PBE0-D3(BJ)//ωB97X-D3(BJ) gives the gas-phase dissociative electron attachment e⁻ + BMe(OH)2 → B(OH)2⁻ + CH3 (remark: not checked against measurements) a thermodynamic energy threshold E_thr at 0 K of 4.04 eV.

B2GP-PLYP-D3(BJ)//ωB97X-D3(BJ) predicts that the gas-phase ion-pair formation e⁻ + InMe2(OPh) → InMe(OPh)⁺ + CH3⁻ + e⁻ (remark: not checked against measurements) has a thermodynamic energy threshold E_thr at 0 K of 9.31 eV.

r2SCAN-D4//ωB97X-D3(BJ) gives the gas-phase dissociative electron attachment e⁻ + GeCl(OMe) → GeCl⁻ + OCH3 (remark: not checked against measurements) a thermodynamic energy threshold E_thr at 0 K of 2.37 eV.

r2SCAN-D4//ωB97X-D3(BJ) gives loss of neutral OAc on electron ionization of gas-phase Ir(OAc) to leave Ir⁺ and 2 free electrons (remark: not checked against measurements; a ground state's spin is unsure) a thermodynamic energy threshold E_thr at 0 K of 11.82 eV.

B2GP-PLYP-D3(BJ)//ωB97X-D3(BJ) predicts that the gas-phase electron-impact dissociative ionization TeOF4 + e⁻ → F⁺ + TeOF3 + 2e⁻ (remark: not checked against measurements) has a thermodynamic energy threshold E_thr at 0 K of 20.53 eV.

PBE0-D3(BJ)//ωB97X-D3(BJ) gives the gas-phase dissociative electron attachment e⁻ + InMe2(hfac) → InMe2⁻ + hfac (hfac: hexafluoroacetylacetonato) (remark: not checked against measurements) a thermodynamic energy threshold E_thr at 0 K of 3.18 eV.

ωB97M-V//ωB97X-D3(BJ) predicts that La–H bond cleavage on electron attachment to gas-phase LaH giving H⁻ and neutral La (remark: not checked against measurements; includes a large, rough spin-orbit shift; spin-contaminated; an atom's spin-orbit lowering may be too small) has a thermodynamic energy threshold E_thr at 0 K of 1.93 eV.

PBE0-D3(BJ)//ωB97X-D3(BJ) predicts that the dissociative attachment process e + SeOCl2 → O + SeCl2⁻ in the gas phase (remark: not checked against measurements) has a thermodynamic energy threshold E_thr at 0 K of 1.18 eV.

B2GP-PLYP-D3(BJ)//ωB97X-D3(BJ) predicts that the gas-phase dissociative electron attachment e⁻ + AlMe(SiMe3) → Al(SiMe3) + CH3⁻ (remark: not checked against measurements) has a thermodynamic energy threshold E_thr at 0 K of 2.23 eV.

PBE0-D3(BJ)//ωB97X-D3(BJ) gives the gas-phase ion-pair formation e⁻ + HfCl3(NEt2) → HfCl2(NEt2)⁺ (rearranged) + Cl⁻ + e⁻ (remark: not checked against measurements) a thermodynamic energy threshold E_thr at 0 K of 8.03 eV.

CCSD(T)//ωB97X-D3(BJ) gives SiCl3⁻ formation through loss of neutral NSi2H6 in DEA to gaseous SiCl3(NSi2H6) (remark: not checked against measurements) a thermodynamic energy threshold E_thr at 0 K of 2.15 eV.

CCSD(T)//ωB97X-D3(BJ) gives the gas-phase EI fragmentation TiCl(NH3) + e⁻ → [Ti(NH3)]⁺ + Cl + 2e⁻ (remark: not checked against measurements; a ground state's spin is unsure) a thermodynamic energy threshold E_thr at 0 K of 10.14 eV.

B2GP-PLYP-D3(BJ)//ωB97X-D3(BJ) gives the gas-phase ion-pair formation e⁻ + Rh(EtCp)(C2H4)2 → Rh(EtCp)(C2H4)⁻ + C2H4⁺ + e⁻ (remark: not checked against measurements) a thermodynamic energy threshold E_thr at 0 K of 11.24 eV.

ωB97M-V//ωB97X-D3(BJ) gives the gas-phase dissociative electron attachment e⁻ + AlCl2(OSiH3) → AlCl(OSiH3)⁻ + Cl (remark: not checked against measurements) a thermodynamic energy threshold E_thr at 0 K of 2.83 eV.

ωB97M-V//ωB97X-D3(BJ) predicts that the gas-phase ion-pair formation e⁻ + HfCpMe3 → HfMe3⁺ + Cp⁻ + e⁻ (remark: not checked against measurements) has a thermodynamic energy threshold E_thr at 0 K of 9.20 eV.

B2GP-PLYP-D3(BJ)//ωB97X-D3(BJ) gives the gas-phase dissociative electron attachment e⁻ + Si(CH2Ph)Cl3 → Si(CH2Ph)Cl2 + Cl⁻ (remark: not checked against measurements) a thermodynamic energy threshold E_thr at 0 K of 1.21 eV.

CCSD(T)//ωB97X-D3(BJ) gives the gas-phase dissociative electron attachment e⁻ + GeO(OH)2 → Ge(OH)2⁻ + O (remark: not checked against measurements) a thermodynamic energy threshold E_thr at 0 K of 3.53 eV.

PBE0-D3(BJ)//ωB97X-D3(BJ) predicts that the gas-phase dissociative electron attachment e⁻ + TiCp(OMe) → TiCp⁻ + OCH3 (remark: not checked against measurements; a ground state's spin is unsure) has a thermodynamic energy threshold E_thr at 0 K of 4.50 eV.

ωB97M-V//ωB97X-D3(BJ) gives the gas-phase electron-impact dissociative ionization SbF2Br + e⁻ → F⁺ + SbFBr + 2e⁻ (remark: not checked against measurements) a thermodynamic energy threshold E_thr at 0 K of 22.14 eV.

r2SCAN-D4//ωB97X-D3(BJ) predicts that the gas-phase dissociative electron attachment e⁻ + AlBr3(NHMe2) → AlBr3⁻ + HNMe2 (remark: not checked against measurements) has a thermodynamic energy threshold E_thr at 0 K of 0.14 eV.

B2GP-PLYP-D3(BJ)//ωB97X-D3(BJ) gives the gas-phase dissociative ionization e⁻ + BCl(NEtMe) → B(NEtMe) + Cl⁺ + 2 e⁻ (remark: not checked against measurements) a thermodynamic energy threshold E_thr at 0 K of 16.67 eV.

B2GP-PLYP-D3(BJ)//ωB97X-D3(BJ) predicts that the gas-phase electron-impact dissociative ionization MoCl2I + e⁻ → Cl⁺ + MoClI + 2e⁻ (remark: not checked against measurements) has a thermodynamic energy threshold E_thr at 0 K of 16.86 eV.

PBE0-D3(BJ)//ωB97X-D3(BJ) predicts that dissociative electron attachment to gas-phase InH(NH2) forming NH2⁻ and InH (remark: not checked against measurements) has a thermodynamic energy threshold E_thr at 0 K of 1.10 eV.

PBE0-D3(BJ)//ωB97X-D3(BJ) predicts that the gas-phase dissociative ionization e⁻ + CoCl(CO) → CoCl + CO⁺ + 2 e⁻ (remark: not checked against measurements) has a thermodynamic energy threshold E_thr at 0 K of 15.93 eV.

PBE0-D3(BJ)//ωB97X-D3(BJ) predicts that the reaction InBr3(C2H4)(g) + e⁻ → InBr2(C2H4)(g) + Br⁻(g) (remark: not checked against measurements) has a thermodynamic energy threshold E_thr at 0 K of 0.00 eV.

PBE0-D3(BJ)//ωB97X-D3(BJ) gives the gas-phase electron-impact dissociative ionization BHF + e⁻ → F⁺ + BH + 2e⁻ (remark: not checked against measurements) a thermodynamic energy threshold E_thr at 0 K of 23.99 eV.

r2SCAN-D4//ωB97X-D3(BJ) predicts that the gas-phase dissociative ionization e⁻ + α-terpinene → C9H13⁺ (SMILES C[CH]C1=CC=C(C)CC1) + CH3 + 2 e⁻ (parent molecule: 1-isopropyl-4-methyl-1,3-cyclohexadiene) has a thermodynamic energy threshold E_thr at 0 K of 8.65 eV.

CCSD(T)//ωB97X-D3(BJ) gives the gas-phase electron-impact dissociative ionization e + Ta(NH2)4 → Ta(NH2)3⁺ + NH2 + 2e (remark: not checked against measurements) a thermodynamic energy threshold E_thr at 0 K of 9.54 eV.

B2GP-PLYP-D3(BJ)//ωB97X-D3(BJ) predicts that the gas-phase ion-pair formation e⁻ + BH2(iPr) → BH(iPr)⁺ (rearranged) + H⁻ + e⁻ (remark: not checked against measurements) has a thermodynamic energy threshold E_thr at 0 K of 10.47 eV.

CCSD(T)//ωB97X-D3(BJ) gives the gas-phase dissociative ionization e⁻ + V(O)Me → VMe + O⁺ + 2 e⁻ (remark: not checked against measurements; some of this molecule's thresholds have a large triples correction) a thermodynamic energy threshold E_thr at 0 K of 20.23 eV.

B2GP-PLYP-D3(BJ)//ωB97X-D3(BJ) gives the gas-phase electron-impact dissociative ionization e + CF3CF2CHF2 → CHF2CF2⁺ + CF3 + 2e (parent molecule: 1,1,1,2,2,3,3-heptafluoropropane) (remark: this method's mean absolute error is over its lab check's limit) a thermodynamic energy threshold E_thr at 0 K of 12.78 eV.

r2SCAN-D4//ωB97X-D3(BJ) predicts that the gas-phase dissociative ionization e⁻ + SiPh(OMe) → SiPh + OCH3⁺ (rearranged) + 2 e⁻ (remark: not checked against measurements) has a thermodynamic energy threshold E_thr at 0 K of 11.86 eV.